First-principles data

[a collision-limit estimate on ωB97M(2)//PBE0-D3(BJ)] gas-phase reaction MoCl4(OH) → MoCl4 + OH (remark: not checked against measurements): upper-bound log10 k(p→∞) at 200 °C, with k in s⁻¹ = -10.8, upper-bound log10 k(p→∞) at 300 °C, with k in s⁻¹ = -6.0, upper-bound log10 k(p→∞) at 400 °C, with k in s⁻¹ = -2.6
[r²SCAN] an O vacancy with added H and F near the interface of amorphous HfO2 on amorphous In3GaZn2O8, 0.1 Å into the amorphous HfO2 from interface 1 (remark: one site in one model; a lower structure may be missing; not checked against measurements): binding energy (positive if bound) relative to a free H atom and a free F atom (charge +2 before and after) = 7.60 eV, binding energy (positive if bound) relative to a free H atom and a free F atom (Fermi level at the VBM of amorphous In3GaZn2O8) = 7.60 eV, binding energy (positive if bound) relative to a free H atom and a free F atom (Fermi level at mid-gap of amorphous In3GaZn2O8) = 7.60 eV, binding energy (positive if bound) relative to a free H atom and a free F atom (Fermi level at the CBM of amorphous In3GaZn2O8) = 7.60 eV
[PBE0-D3(BJ)] gaseous BiCl2(SMe): R(Bi-Cl), central atom-ligand = 2.443 Å, R(Bi-S), central atom-ligand = 2.480 Å, q(Bi) of the central atom, IAO = 1.00 e, atoms-in-molecules (AIM) charge of the central Bi atom = 1.39 e
[r2SCAN on r2SCAN+rVV10 geometries] bare Rh(111), C atom (bonded to H and 2 C, and to 2 Rh of the surface) of intact adsorbed Ru(EtCp)2, coverage 1.01 per nm² (remark: partly dissociated, with a bond stretched by over 18%): C Bader charge (ground state) = -0.23 e, Q_Bader of C (final state, incl. core-hole charge) = -1.15 e, screening electrons gained by the adsorbate with the core hole (Bader count, which overstates charge transfer) = 0.91
[r2SCAN+rVV10] amorphous WO₃ surface bearing 4.1 OH groups per square nanometer, a model of the native oxide on W metal, reaction H2 → H* + H*, 1.46 nm² cell (remark: one patch of a glass that a learned potential made): QTAIM charge of the reacting O atom at the transition state = -1.19 e, QTAIM charge of the reacting W atom at the transition state = 2.91 e
[r2SCAN + Boltzmann transport with a constant mean free path] Ir₃ScB (space group Pm3̄m, no. 221), r2SCAN structure (remark: this method missed its lab check): 1/(e·abs(mean RH)) at 295 K = 16.6 ×10²² cm⁻³, Hall mobility at 295 K divided by the mean free path in nm = 0.268 cm2/V·s
[r2SCAN ΔSCF] wurtzite ZnO (space group P63mc), Bi on Zn's site, charge +1, atom: O with 3 Zn at 1.99 to 2.01 Å and 1 Bi at 2.21 Å, 2.2 Å from the defect (remark: such values missed their lab check): O 1s core-level shift relative to the perfect crystal = 0.40 eV, initial-state component of the oxygen 1s XPS chemical shift, referenced to the defect-free host = 0.77 eV, screening contribution to the O 1s binding-energy shift with respect to the pristine crystal = -0.37 eV
[rev-vdW-DF2] W-site Ti in free-standing 2H-WSe₂ single layer: preferred charge state when the Fermi level lies at the middle of the band gap = -1 e
[scalar-relativistic MP2] isolated Ar⁰–Cd⁰ atom pair, lowest electronic state found, head-on collision, by centre-of-mass energy (remark: not checked against measurements): r_min(E = 1000 eV) = 0.584 Å, r_min(E = 3000 eV) = 0.395 Å
[ωB97X-D3(BJ)] gaseous HfEt, name: ethylhafnium: zero-point energy correction = 1.691 eV, lowest harmonic wavenumber ν̃_min = 5 1/cm, highest harmonic frequency ω_max = 3102 1/cm
[HSE06] sinoite (Si₂N₂O), C-H pair (C_N–Hᵢ), charge -1, spin 1/2, about C1 symmetry, nucleus: Si with 1 O at 1.64 Å, 3 N at 1.74 to 1.84 Å and 1 H at 1.80 Å, 1.8 Å from the atom with the most spin (remark: this charge is never the stable one): Voronoi spin population of the atom = 0.057 electrons, l = 0 projected spin population in the atom's PAW sphere = 0.008 electrons, l = 1 component of the spin population in the atom's PAW sphere = 0.031 electrons, d-orbital spin population in the atom's PAW sphere = 0.022 electrons
[LAK on r2SCAN geometries] a-InGaZnO (In:Ga:Zn = 4:2:3), O atom (bonded to 1 In, 1 Ga and 2 Zn; 3.53 Å from the defect) at an O vacancy (charge 0; the missing O was bonded to 2 In and 2 Ga; nearest metals Ga at 1.5 Å, Ga at 1.9 Å, In at 2.4 Å, In at 2.5 Å and Zn at 3.5 Å) (remark: such values missed their lab check; a learned potential made the glass; it may ionize in a larger cell): C_Q(¹⁷O) = -1.98 MHz
[ωB97X-D3(BJ)] gas-phase addition of Si₂H₆ to WO₂Cl₂ to form WO(SiH₃O)(SiH₃)Cl₂: reaction entropy ΔSr (298 K, 1 bar) = -150.3 J/(mol K), vibrational zero-point term in ΔrH = 8.6 kJ/mol
[PBEsol] NiAl (CsCl prototype), Σ3 (111)[11̄0] symmetric tilt grain boundary, Co on Al site, one solute atom per 0.57 nm² (remark: not checked against measurements): free-surface minus interface segregation energy per solute atom (Rice-Wang, negative = embrittling), with the most stable site on either fracture surface = -0.20 eV
[r²SCAN] As dangling bond (backed by one As, one Ga and one In) with added H near the interface of Al2O3 on As-terminated In0.5Ga0.5As(001), 0.9 Å into the In0.5Ga0.5As from interface 1, the upper As-terminated (001) face of In0.5Ga0.5As against Al2O3 (remark: one site in one model; a lower structure may be missing; not checked against measurements): binding energy (positive if bound) relative to interstitial H 9.1 Å into the In0.5Ga0.5As (Fermi level at the VBM of In0.5Ga0.5As) = 1.25 eV, binding energy (positive if bound) relative to interstitial H 9.1 Å into the In0.5Ga0.5As (Fermi level at mid-gap of In0.5Ga0.5As) = 1.25 eV, binding energy (positive if bound) relative to interstitial H 9.1 Å into the In0.5Ga0.5As (Fermi level at the CBM of In0.5Ga0.5As) = 1.25 eV
[r²SCAN] O_N in the TaN(001)–m-HfO₂(001)–TaN(001) capacitor stack, 4.3 Å inside the electrode from interface 1, at a site bonded to 6 Ta, 7.5×10¹³ per cm² (remark: one site in one model): shortest bond distance from the O atom, to a neighboring Ta = 2.22 Å